Within HISS, interstitial hydrogen near the interface between amorphous La2O3 and the underlying amorphous SiO2 (charge-dependent bonding (+1: 1 La + 1 O, -1: 3 La), 1.6 Å within a-La2O3 from interface 1) (remark: one site in one model; not converged with the cell's size; its depth differs with its charge; the same calculation in HSE06 missed its lab check) is found to have a transition level above valence band of amorphous La2O3 (+1/-1) of 3.85 eV.